When a 5-layer stack of WS2 in AbA CaC AbA BaB AcA stacking (sites lettered from the bottom, anions in capitals) is calculated with LDA (remark: not checked against measurements), the cell parameter a (kept at the isolated-layer value) is 3.131 angstrom, the electrostatic potential step Δφ across the slab (vacuum above minus below) is -78.5 mV and the out-of-plane polarization P_2D (positive upward) is -0.695 pC/m.
When AbA CaC AbA CaC AbA-stacked 5-layer WSe$_{2}$ (atomic planes listed from the bottom, A/B/C for anions and a/b/c for cations) is calculated with optB86b-vdW (remark: not checked against measurements), the cell parameter a (kept at the isolated-layer value) is 3.297 angstrom, the per-interface interlayer cohesive energy is 24.82 meV/Å^2, the electrostatic potential step Δφ across the slab (vacuum above minus below) is 0.0 mV and the out-of-plane polarization P_2D (positive upward) is 0.000 pC/m.
When a 5-layer stack of BN in Ab Ba Cb Bc Cb stacking (sites lettered from the bottom, anions in capitals) is calculated with optB86b-vdW (remark: not checked against measurements), the cell parameter a (kept at the isolated-layer value) is 2.510 angstrom, the per-interface interlayer cohesive energy is 25.41 meV/Å^2, the electrostatic potential step Δφ across the slab (vacuum above minus below) is -147.7 mV and the out-of-plane polarization P_2D (positive upward) is -1.308 pC/m.
We ran rev-vdW-DF2 on a parallel bilayer of ZrSe2 sliding from AbC AbC to AbC BcA stacking (atomic planes listed from the bottom, A/B/C for anions and a/b/c for cations) (remark: not checked against measurements) and found that its cell parameter a (kept at the isolated-layer value) is 3.768 angstrom.
We ran rev-vdW-DF2 on a 4-layer stack of InSe in AbbA BaaB AbbA BaaB stacking (atomic planes listed from the bottom, A/B/C for anions and a/b/c for cations) (remark: not checked against measurements) and found that its cell parameter a (kept at the isolated-layer value) is 4.035 angstrom, its per-interface interlayer cohesive energy is 15.50 meV/Å^2, its electrostatic potential step Δφ across the slab (vacuum above minus below) is 0.0 mV and its out-of-plane polarization P_2D (positive upward) is 0.000 pC/m.
When parallel-stacked bilayer MoSe$_{2}$ along the AbA BcB → AbA CaC sliding path (at 0.5 GPa vertical pressure, sites listed from the bottom up, capitals for anions) is calculated with r²SCAN+rVV10 (remark: not checked against measurements), the cell parameter a (kept at the isolated-layer value) is 3.302 angstrom, the change in electrostatic potential difference across the slab (vacuum above minus vacuum below) is 110.4 mV, the out-of-plane 2D switchable polarisation (magnitude of ΔP$_{z}$/2) is 0.489 pC/m, the barrier height along the sliding path is 18.21 meV per unit cell, the area-normalized sliding barrier is 1.928 meV/Å^2 and the peak interlayer shear stress τ$_{max}$ is 508 MPa.
We ran LDA on 4L-MoS$_{2}$ with an AbA–BcB–CaC–AbA stacking sequence (atomic planes listed from the bottom, A/B/C for anions and a/b/c for cations) (remark: not checked against measurements) and found that its cell parameter a (kept at the isolated-layer value) is 3.120 angstrom, its electrostatic potential step Δφ across the slab (vacuum above minus below) is -250.9 mV and its out-of-plane polarization P_2D (positive upward) is -2.222 pC/m.
We ran r²SCAN+rVV10 on a vdW trilayer of MoS$_{2}$ (AbA, bottom), MoS$_{2}$ (CaC, middle) and WS$_{2}$ (AcA, top) (registry given bottom first, anions in caps, strained to a shared lattice constant a) (remark: not checked against measurements) and found that its unit-cell parameter is 3.172 angstrom, its biaxial strain in the MoS$_{2}$ layer is 0.02 %, its biaxial strain in the WS$_{2}$ layer is -0.04 %, its per-interface interlayer cohesive energy is 22.12 meV/Å^2, its electrostatic potential step Δφ across the slab (vacuum above minus below) is 86.9 mV and its out-of-plane polarization P_2D (positive upward) is 0.769 pC/m.
We ran LDA on a bilayer of WSSe (Se-W-S from the bottom) on MoSe2 sliding from AbA BaB to AbA CbC stacking (registry given bottom first, anions in caps, strained to a shared lattice constant a) (remark: not checked against measurements) and found that its unit-cell parameter is 3.216 angstrom, its change in electrostatic potential difference across the slab (vacuum above minus vacuum below) is 3.0 mV, its out-of-plane 2D switchable polarisation (magnitude of ΔP$_{z}$/2) is 0.013 pC/m, its activation barrier E$_{a}$ for lateral sliding from the AbA BaB stacking order is 40.15 meV per unit cell, its interlayer slip barrier per unit area from the AbA BaB-stacked structure is 4.483 meV/Å^2 and its energy barrier for sliding out of the AbA CbC configuration is 1.33 meV per unit cell.
We ran LDA on a bilayer of WSSe (S-W-Se from the bottom) on WSSe (Se-W-S from the bottom) sliding from AbA BcB to AbA CaC stacking (atomic planes listed from the bottom, A/B/C for anions and a/b/c for cations) (remark: not checked against measurements) and found that its cell parameter a (kept at the isolated-layer value) is 3.191 angstrom, its change in electrostatic potential difference across the slab (vacuum above minus vacuum below) is 191.3 mV, its out-of-plane 2D switchable polarisation (magnitude of ΔP$_{z}$/2) is 0.847 pC/m, its barrier height along the sliding path is 19.24 meV per unit cell, its area-normalized sliding barrier is 2.182 meV/Å^2 and its peak interlayer shear stress τ$_{max}$ is 608 MPa.
When a bilayer of α-In2Se3 (fourfold side down) sliding from AbBcA BcCaB to AbBcA CaAbC stacking (sites lettered from the bottom, anions in capitals) is calculated with LDA (remark: not checked against measurements; a layer's own planes slip at some shifts, so it may keep its form only by symmetry), the cell parameter a (kept at the isolated-layer value) is 3.982 angstrom.
We ran optB86b-vdW on a parallel bilayer of CdI2-type PbCl2 on InSe sliding from AbbA BcA to AbbA CaB stacking (registry given bottom first, anions in caps, strained to a shared lattice constant a) (remark: not checked against measurements) and found that its unit-cell parameter is 4.086 angstrom, its change in electrostatic potential difference across the slab (vacuum above minus vacuum below) is -54.8 mV and its out-of-plane 2D switchable polarisation (magnitude of ΔP$_{z}$/2) is 0.243 pC/m.